First-principles data

At the rev-vdW-DF2 level, an atomically thin sheet of monoclinic ZrSn4S10 (space group C2/m) (2-layer) shows an ionization energy of 6.76 eV. According to optB88-vdW, the (111) surface of Li2PtH6 (space group Fm-3m) (7.6 Å film) has an ionization energy of 6.47 eV.